First-principles data

FeIr4Rh3 [No. 12] / PET-OMat-S (machine-learned potential) / G_Hill: 141.6 GPa / polycrystalline Young's modulus (Hill): 341.1 GPa / VRH Poisson's ratio: 0.204 / isotropic aggregate VP: 4.776 km s⁻¹ / isotropic aggregate VS: 2.911 km s⁻¹ / ΘD (elastic): 396.4 K
SrBi2HfS6 [No. 146] / MACE-MPA-0 (machine-learned potential) / G_Hill: 14.35 GPa / polycrystalline Young's modulus (Hill): 39.41 GPa / second-order elastic constant C11: 70.04 GPa / second-order elastic constant C12: 49.54 GPa / second-order elastic constant C13: 38.78 GPa / second-order elastic constant C33: 73.22 GPa
Y6P2As3Sb [No. 12] / PET-OMat-S (machine-learned potential) / G_Hill: 46.68 GPa / polycrystalline Young's modulus (Hill): 115.3 GPa / maximum zone-centre vibrational frequency of the computational cell: 259.4 cm^-1 / VRH Poisson's ratio: 0.234 / isotropic aggregate VP: 5.074 km s⁻¹ / isotropic aggregate VS: 2.988 km s⁻¹
SrCaScAg4Ge3 [I212121] / PET-MAD-S 1.6 (machine-learned potential) / G_Hill: 25.12 GPa / polycrystalline Young's modulus (Hill): 66.73 GPa / maximum zone-centre vibrational frequency of the computational cell: 215.9 cm^-1 / E_mix (ref. Ca2ScAg4Ge3 and Sr2ScAg4Ge3, both P-4m2): 3.339 meV/atom / VRH Poisson's ratio: 0.328 / isotropic aggregate VP: 3.959 km s⁻¹
BaMgSnAs2 [No. 36] / PET-OMat-S (machine-learned potential) / G_Hill: 16.38 GPa / polycrystalline Young's modulus (Hill): 41.38 GPa / VRH Poisson's ratio: 0.263 / isotropic aggregate VP: 3.224 km s⁻¹ / isotropic aggregate VS: 1.829 km s⁻¹ / ΘD (elastic): 196.7 K
Zr4Zn2S [No. 12] / PET-OMat-S (machine-learned potential) / G_Hill: 51.93 GPa / polycrystalline Young's modulus (Hill): 134.2 GPa / VRH Poisson's ratio: 0.292 / isotropic aggregate VP: 5.258 km s⁻¹ / isotropic aggregate VS: 2.852 km s⁻¹ / ΘD (elastic): 351.3 K
FeIrB [No. 43] / MACE-MPA-0 (machine-learned potential) / G_Hill: 57.93 GPa / polycrystalline Young's modulus (Hill): 158.7 GPa / VRH Poisson's ratio: 0.369 / isotropic aggregate VP: 4.798 km s⁻¹ / isotropic aggregate VS: 2.183 km s⁻¹ / ΘD (elastic): 321.9 K
LiMg3W2Pd18 [No. 107] / MACE-MPA-0 (machine-learned potential) / G_Hill: 59.93 GPa / polycrystalline Young's modulus (Hill): 156.9 GPa / maximum zone-centre vibrational frequency of the computational cell: 316.1 cm^-1 / E_mix (ref. Mg2WPd9 and Li2WPd9, both P4/mmm): 0.262 meV/atom / VRH Poisson's ratio: 0.309 / isotropic aggregate VP: 4.535 km s⁻¹
Li4Si2SeS5 [No. 8] / PET-OMAD-S (machine-learned potential) / G_Hill: 15.90 GPa / polycrystalline Young's modulus (Hill): 41.58 GPa / maximum zone-centre vibrational frequency of the computational cell: 580.5 cm^-1 / E_mix (ref. Li2SiS3 and Li2SiSe3, both Cmc21): 1.015 meV/atom / VRH Poisson's ratio: 0.307 / isotropic aggregate VP: 5.027 km s⁻¹
Cs2CuAuCl6 [No. 139] / MACE-MPA-0 (machine-learned potential) / G_Hill: 6.62 GPa / polycrystalline Young's modulus (Hill): 17.09 GPa / second-order elastic constant C11: 24.33 GPa / second-order elastic constant C12: 13.04 GPa / second-order elastic constant C13: 4.06 GPa / second-order elastic constant C33: 31.37 GPa
magnesium azide (MgN6) [No. 70] / DFT-r2SCAN (remark: doubtful: the result may have an error that comes from the set-up or the analysis) / G_Hill: 7.98 GPa / polycrystalline Young's modulus (Hill): 20.40 GPa
CdZn6O7 [No. 5] / DFT-PBEsol / G_Hill: 35.08 GPa / polycrystalline Young's modulus (Hill): 97.04 GPa / VRH Poisson's ratio: 0.383
Cs4Se2Te3S [No. 1] / MACE-MPA-0 (machine-learned potential) / G_Hill: 4.36 GPa / polycrystalline Young's modulus (Hill): 11.35 GPa / maximum zone-centre vibrational frequency of the computational cell: 335.0 cm^-1 / E_mix (ref. Cs2SeS2 and Cs2SeTe2, both Cmc21): 5.235 meV/atom / VRH Poisson's ratio: 0.302 / isotropic aggregate VP: 1.958 km s⁻¹
ScIn2AlGaN5 [No. 8] / DFT-r2SCAN / G_Hill: 67.49 GPa / polycrystalline Young's modulus (Hill): 177.8 GPa / E_mix (ref. ScIn2Ga2N5 and ScIn2Al2N5, both Cm): 0.288 meV/atom / VRH Poisson's ratio: 0.317 / isotropic aggregate VP: 6.771 km s⁻¹ / isotropic aggregate VS: 3.502 km s⁻¹
TaNb3N4 [No. 44] / PET-OMAD-S (machine-learned potential) / G_Hill: 191.7 GPa / polycrystalline Young's modulus (Hill): 474.6 GPa / VRH Poisson's ratio: 0.238
CoCu7 [P21/m] / MEAM (force field) / G_Hill: 52.95 GPa / polycrystalline Young's modulus (Hill): 142.3 GPa / VRH Poisson's ratio: 0.344 / isotropic aggregate VP: 5.007 km s⁻¹ / isotropic aggregate VS: 2.442 km s⁻¹ / ΘD (elastic): 359.0 K
Zr10Cu4InGa [No. 65] / PET-MAD-S 1.6 (machine-learned potential) (remark: doubtful: it relaxed to a cell whose proportions differ from the given one's by over 8%) / G_Hill: 28.38 GPa / polycrystalline Young's modulus (Hill): 78.03 GPa / maximum zone-centre vibrational frequency of the computational cell: 227.8 cm^-1 / E_mix (ref. Zr5Cu2In and Zr5Cu2Ga, both I4/mmm): 3.546 meV/atom / VRH Poisson's ratio: 0.375 / isotropic aggregate VP: 4.400 km s⁻¹
Zr2TiIr2In3 [No. 38] / MACE-MPA-0 (machine-learned potential) / G_Hill: 48.60 GPa / polycrystalline Young's modulus (Hill): 129.3 GPa / VRH Poisson's ratio: 0.330 / isotropic aggregate VP: 4.334 km s⁻¹ / isotropic aggregate VS: 2.184 km s⁻¹ / ΘD (elastic): 270.7 K
MgCd4S5 [I-4] / DFT-PBEsol / G_Hill: 17.54 GPa / polycrystalline Young's modulus (Hill): 48.01 GPa / second-order elastic constant C11: 79.70 GPa / second-order elastic constant C12: 48.72 GPa
CePd2Al8 [No. 12] / PET-OMat-S (machine-learned potential) / G_Hill: 47.84 GPa / polycrystalline Young's modulus (Hill): 122.4 GPa / VRH Poisson's ratio: 0.279 / isotropic aggregate VP: 5.699 km s⁻¹ / isotropic aggregate VS: 3.153 km s⁻¹ / ΘD (elastic): 400.2 K
Co4PtNi [No. 191] / PET-OMat-S (machine-learned potential) / G_Hill: 72.09 GPa / polycrystalline Young's modulus (Hill): 192.2 GPa / second-order elastic constant C11: 337.4 GPa / second-order elastic constant C12: 137.4 GPa / second-order elastic constant C13: 103.7 GPa / second-order elastic constant C33: 359.7 GPa
Cu3AgBi2O8 [P-1] / SevenNet-0 (machine-learned potential) / G_Hill: 36.49 GPa / polycrystalline Young's modulus (Hill): 99.67 GPa / maximum zone-centre vibrational frequency of the computational cell: 524.5 cm^-1 / E_mix (ref. Cu2BiO4 and Ag2BiO4, both I41/a): 12.79 meV/atom / VRH Poisson's ratio: 0.366 / isotropic aggregate VP: 4.612 km s⁻¹
Ru2IrCo2 [R3m] / DFT-r2SCAN (remark: doubtful) / G_Hill: 145.7 GPa / polycrystalline Young's modulus (Hill): 362.5 GPa / second-order elastic constant C11: 487.2 GPa / second-order elastic constant C12: 128.3 GPa / second-order elastic constant C13: 108.0 GPa / second-order elastic constant C33: 460.9 GPa
Zr6Ga2Al [No. 189] / PET-OMAD-S (machine-learned potential) / G_Hill: 32.84 GPa / polycrystalline Young's modulus (Hill): 88.60 GPa / second-order elastic constant C11: 143.6 GPa / second-order elastic constant C12: 75.76 GPa / second-order elastic constant C13: 85.30 GPa / second-order elastic constant C33: 107.7 GPa